Compound & Case & Theory & Remark & Total ionisation cross section σ_ion for 10 eV electrons [Å²] & Total ionisation cross section σ_ion for 12 eV electrons [Å²] & Total ionisation cross section σ_ion for 15 eV electrons [Å²] & Total ionisation cross section σ_ion for 20 eV electrons [Å²] & Total ionisation cross section σ_ion for 30 eV electrons [Å²] & Total ionisation cross section σ_ion for 50 eV electrons [Å²] \\
\hline
gaseous GaCl(OEt) & name: chloro(ethoxo)gallium & binary-encounter-Bethe (BEB) theory on G0W0 levels//ωB97X-D3(BJ) & not checked against measurements & 0.102 & 0.476 & 2.02 & 5.12 & 9.44 & 13.1 \\
gaseous Ga(OAc) & name: (acetato)gallium & binary-encounter-Bethe (BEB) theory on G0W0 levels//ωB97X-D3(BJ) & not checked against measurements & 0.112 & 0.522 & 1.49 & 3.70 & 7.03 & 10.1 \\
gaseous S(OtBu)2 & name: bis(tert-butoxo)sulfur & binary-encounter-Bethe (BEB) theory on G0W0 levels//ωB97X-D3(BJ) & not checked against measurements & 0.348 & 1.02 & 3.67 & 10.3 & 20.2 & 28.5 \\
gaseous WF3(NH2) & name: amidotrifluorotungsten & binary-encounter-Bethe (BEB) theory on G0W0 levels//ωB97X-D3(BJ) & not checked against measurements & 0.221 & 0.587 & 1.28 & 3.18 & 6.43 & 9.50 \\
gaseous La(OH)(OEt)2 & name: diethoxo(hydroxo)lanthanum & binary-encounter-Bethe (BEB) theory on Hartree-Fock orbitals with an ωB97M-V threshold & not checked against measurements & 0.315 & 1.16 & 3.12 & 7.51 & 14.0 & 20.0 \\
gaseous Bi(SiH3) & name: (silyl)bismuth & binary-encounter-Bethe (BEB) theory on G0W0 levels//ωB97X-D3(BJ) & not checked against measurements & 0.738 & 1.91 & 3.85 & 6.46 & 9.37 & 10.6 \\
gaseous Te(SiH3) & name: (silyl)tellurium & binary-encounter-Bethe (BEB) theory on G0W0 levels//ωB97X-D3(BJ) & not checked against measurements & 0.485 & 1.54 & 3.43 & 6.10 & 9.21 & 10.6 \\
gaseous GeCl4(PMe3) & name: tetrachloro(trimethylphosphine)germanium & binary-encounter-Bethe (BEB) theory on G0W0 levels//ωB97X-D3(BJ) & not checked against measurements & 0.0337 & 0.995 & 4.76 & 12.1 & 22.0 & 29.5 \\